a-HfO2 with a surface OH coverage of 6.7 per nm², reaction MoCl5 → MoCl4* + Cl* at a full inhibitor layer of 3-hexyne (bound by hexyne + H* → C6H11*; 2.5 per nm²), 1.19 nm² cell by rev-vdW-DF2//r2SCAN+rVV10 (remark: not checked against measurements; in the adsorbed product the ligand only bridges to the surface; includes a rearrangement of the surface; one patch of a glass that a learned potential made) -> ΔEr for forming the adsorbed products from the non-interacting reactants -1.21 eV
the reaction cyclo[CCHCHCHCH]* → CHCHCHCHC* on Mo(321) by rev-vdW-DF2 (remark: not checked against measurements) -> energy change of the surface reaction, each species adsorbed on its own -0.50 eV
SiF3CH3(ads) → CH3(ads) + SiF3(ads) on NiSi2(111) with Si termination by optB88-vdW//rev-vdW-DF2 (remark: not checked against measurements) -> energy change of the surface reaction, each species adsorbed on its own -0.51 eV
4H-polytype SiC(11-20) otherwise covered by H, reaction H(g) + CH3* → CH4(g) (abstraction by a radical) at a surface Si atom, a neighbouring C bears H, 1.07 nm² cell by rev-vdW-DF2//r2SCAN+rVV10 (remark: not checked against measurements) -> reaction energy after desorption of the gaseous product, relative to the separated reactants -1.17 eV